{"formula": "La₂Pt", "sg": "C2/m, No. 12", "xc": "r²SCAN", "La 5d projected DOS at the Fermi level (states/eV per La atom)": 0.91, "La 4f projected DOS at the Fermi level (states/eV per La atom)": 0.099, "Pt 5d projected DOS at the Fermi level (states/eV per Pt atom)": 0.13}
{"formula": "La₃NiGa₁₀", "sg": "Pmmm, No. 47", "xc": "r²SCAN", "unscreened Drude plasma energy [eV]": 3.34, "smallest principal Drude plasma energy ħω_p [eV]": 2.00, "energy of the lowest-lying plasmon [eV]": 13.81, "solar absorptivity of the opaque material [%]": 43, "daylight transmittance of a 10 nm film [%]": 20, "bandwidth of hyperbolic dispersion [eV]": 0.00}
{"formula": "Rb₃LuP₂", "sg": "Ibam, No. 72", "xc": "r2SCAN+rVV10", "occupation n_4p per Rb atom": 6.0, "occupied Rb 4p band centre relative to the VBM [eV]": -12.13, "occupation n_5d per Lu atom": 2.0, "occupation n_4f per Lu atom": 14, "occupied Lu 4f band centre relative to the VBM [eV]": -4.09, "occupation n_3p per P atom": 4.4}
{"formula": "NiRu3As6P2", "sg": "P2/m", "xc": "r²SCAN", "real part of the dielectric constant at a wavelength of 633 nm": 19, "imaginary dielectric function ε2(633 nm)": 13}
{"formula": "Hg₃SiTe₂F₆", "sg": "C2/m, No. 12", "xc": "r2SCAN+rVV10", "closest Si–F contact distance [angstrom]": 1.70, "closest Hg–Te contact distance [angstrom]": 2.65}
{"formula": "Li₂Rh₂P", "sg": "P4/mbm, No. 127", "xc": "r²SCAN", "average QTAIM charge of Li [e]": 0.87, "average QTAIM charge of Rh [e]": -0.76, "average QTAIM charge of P [e]": -0.22}
{"formula": "BaAg₂SiTe₂S₂", "sg": "C2, No. 5", "xc": "r2SCAN+rVV10", "shear modulus μ [GPa]": 13.0, "Young's modulus E [GPa]": 35.1, "Poisson ratio (ν)": 0.35, "calculated density [g/cm^3]": 5.35, "bulk modulus of elasticity [GPa]": 34.6, "A^U": 1.8}
{"formula": "Hf₅Ru₆Ga", "sg": "Immm, No. 71", "xc": "r²SCAN", "mean interband ε″ (800–2500 nm)": 19}